DFT results

| Crystal | Space group | System | Theory | Remark | Result |
|---|---|---|---|---|---|
| CdZn3O4 | Pm | Cu substituting for Cd (site 2 of 2), 1 in 4 | r2SCAN+D3(BJ)-ATM | - | net spin moment of the cell 1 μB; largest spin moment on one atom 0.654 μB |
| K2SrCr2O8 | R-3m | neutral Sr vacancy, 52-atom cell | DFT (PBEsol) | - | net spin moment of the cell 1.999 μB; largest spin moment on one atom 0.118 μB |
| Cd2Zn2SSe3 | #38 | Bi replacing Se (Bi(Se)) (site 2 of 2), 1 out of 12 | DFT (PBEsol) | doubtful: the moment doesn't fit the electron count, so bands are partly filled on this k-mesh | net spin moment of the cell 0.852 μB; largest spin moment on one atom 0.178 μB |
| LaBi2AlO6 | #146 | Sr replacing La (Sr(La)), 1 out of 4 | DFT-LDA | - | net spin moment of the cell 0.998 μB; largest spin moment on one atom 0.144 μB |
| HgCoC4N4S4 | C2 | neutral Co interstitial, 28-atom cell | DFT (PBEsol) | doubtful: it relaxed to a cell whose proportions differ from the given one's by over 8% | net spin moment of the cell 7 μB; largest spin moment on one atom 2.238 μB |
| InGa6P7 | R3 | neutral Ga vacancy (site 2 of 2), 28-atom cell | r2SCAN+D3(BJ)-ATM | doubtful: the moment doesn't fit the electron count, so bands are partly filled on this k-mesh | net spin moment of the cell 2.778 μB; largest spin moment on one atom 0.383 μB |
| AcZn2VN4 | #121 | neutral Zn-on-N antisite defect (Zn(N)), 32-atom host supercell | r2SCAN+rVV10 | - | net spin moment of the cell 1 μB; largest spin moment on one atom 0.546 μB |
| RbLiSnF6 | #149 | neutral F vacancy (V(F)), 27-atom host supercell | N12 | - | net spin moment of the cell 1 μB; largest spin moment on one atom 0.344 μB |
| zinc telluride (ZnTe) | - | Hf replacing Zn (Hf(Zn)), 25% Hf-doped | BEEF-vdW | doubtful: the moment doesn't fit the electron count, so bands are partly filled on this k-mesh | net spin moment of the cell 1.519 μB; largest spin moment on one atom 0.661 μB |
| K2NaSbCl6 | #146 | neutral K vacancy (V(K)) (site 1 of 2), 30-atom host supercell | DFT (PBEsol) | - | net spin moment of the cell 1 μB; largest spin moment on one atom 0.198 μB |
| Cu2NiSnO4 | P2/m | Cd substituting for Cu (site 1 of 2), 1 in 8 | DFT (PBEsol) | doubtful: the moment doesn't fit the electron count, so bands are partly filled on this k-mesh | net spin moment of the cell 7.724 μB; largest spin moment on one atom 1.499 μB |
| silica (SiO2) | #1 | Fe replacing Si (Fe(Si)) (site 4 of 4), 1 out of 8 | PBEsol+SOC | - | net spin moment of the cell 3.998 μB; largest spin moment on one atom 3.035 μB; largest orbital moment on one atom, in size 0.005 μB |
| Zr3VN4 | R-3m | Co substituting for V, 1 in 4 | hybrid DFT (HSE06) | - | net spin moment of the cell 8.405 μB; largest spin moment on one atom 2.234 μB |
| calcium nitride hydride (Ca2NH) | #227 | neutral Ca vacancy (V(Ca)), 32-atom host supercell | DFT (r2SCAN) | - | net spin moment of the cell 2 μB; largest spin moment on one atom 0.575 μB |
| WMo3S4Se4 | #44 | As replacing S (As(S)) (next to 2 Mo and 1 W), 12.5% As-doped | rVV10 | doubtful: the moment doesn't fit the electron count, so bands are partly filled on this k-mesh | net spin moment of the cell 0.598 μB; largest spin moment on one atom 0.101 μB |
| cubic magnesium peroxide | - | Ga replacing Mg (Ga(Mg)), 1 out of 16 | DFT (PBEsol) | - | net spin moment of the cell 1 μB; largest spin moment on one atom 0.062 μB |
| γ-indium monoselenide | - | Au replacing In (Au(In)) (site 2 of 2), 25% Au-doped | DFT-LDA | - | net spin moment of the cell 0.053 μB; largest spin moment on one atom 0.025 μB |
| Na5InS4 | #11 | neutral Na vacancy (V(Na)) (site 3 of 4), 40-atom host supercell | DFT (PBEsol) | doubtful | net spin moment of the cell 0.277 μB; largest spin moment on one atom 0.022 μB |
| Rb2CuAuCl6 | #139 | neutral Cl-on-Au antisite defect (Cl(Au)), 40-atom host supercell | TASK | - | net spin moment of the cell 0.000 μB |
| Sr3MnN3 | Cmcm | Pt substituting for Mn, 1 in 4 | DFT (PBEsol) | - | net spin moment of the cell 1 μB; largest spin moment on one atom 1.074 μB |
| nickel (Ni) | - | substitutional Sn atom (Sn(Ni)), 1 out of 27 | TM | doubtful | net spin moment of the cell 14.65 μB |
| MnCo4In | F-43m | neutral In vacancy, 24-atom cell | hybrid DFT (HSE06) | doubtful | net spin moment of the cell 45.07 μB |
| BaSr2S3 | #164 | neutral Sr vacancy (V(Sr)), 24-atom host supercell | DFT (r2SCAN) | - | net spin moment of the cell 2 μB; largest spin moment on one atom 0.270 μB |
| CrAsSe | Pca21 | neutral Se-on-Cr antisite, 24-atom cell | DFT-LDA | - | net spin moment of the cell 20 μB; largest spin moment on one atom 3.260 μB |